Computed values

Calculations on orthorhombic TiGe2O6 (space group Pnnm) with r²SCAN yield a formation energy of -2.31 eV/atom. Calculations on cubic MnThN3 (space group Pm-3m) with r²SCAN yield a formation energy of -0.92 eV/atom. Calculations on half-Heusler TiPtSb with r²SCAN yield a formation energy of -0.74 eV/atom. With r2SCAN+rVV10, we obtain for SrBrCl (space group Pnma) a formation energy of -2.64 eV/atom. With r²SCAN, we obtain for YTh2FeSb6 (space group C2) a formation energy of -0.78 eV/atom. With r2SCAN+rVV10, we obtain for TlAu3Se2 (space group R-3m) a formation energy of -0.11 eV/atom. Calculations on hexagonal GdHS (space group P-6m2) with GGA-PBE yield a formation energy of -1.55 eV/atom. With r²SCAN, we obtain for triclinic U5N4F (space group P-1) a formation energy of -1.60 eV/atom. Calculations on tetragonal TlAgCdTe2 (space group I-4m2) with r2SCAN+rVV10 yield a formation energy of -0.31 eV/atom. Calculations on orthorhombic Pd2AgGa (space group Cmcm) with r²SCAN yield a formation energy of -0.44 eV/atom. With r²SCAN, we obtain for AgCuFe2Te4 (space group Pm) a formation energy of -0.07 eV/atom. With r²SCAN, we obtain for MnCuGe (space group P3m1) a formation energy of 0.02 eV/atom.